formula  case  functional  density of states within about 0.2 eV of the Fermi level [states/eV per atom]
cuprostibite (Cu2Sb)  (100) slab, slab thickness = 10.1 Å  WC  0.307